{"compound": "Ti6Si2C", "space_group": "#189", "method": "MS-PBEl", "calculated VBM–CBM gap [eV]": 0.00}
{"compound": "ordered InAs0.5Sb0.5", "space_group": "#129", "method": "mBEEF", "remark": "doubtful: it includes the strain energy of another functional's geometry", "formation enthalpy [eV/atom]": 0.00}